Calculated properties

Zn2Al2Se3Te2 in P-3m1 by LDA+U => calculated band gap E_g 0.53 eV
Ca₂Sn₂AsP in P4mm by DFT-HSE06 => calculated band gap E_g 0.00 eV
MgCdZnSe₃ in R3m by DFT-HSE06 => calculated band gap E_g 2.13 eV
HfO2 in Pca21, -3% uniaxial strain along [001] by r²SCAN0 => calculated band gap E_g 7.28 eV; vs experimental value: unstrained HfO2 (phase not stated): band gap 5.8 eV (approximate value)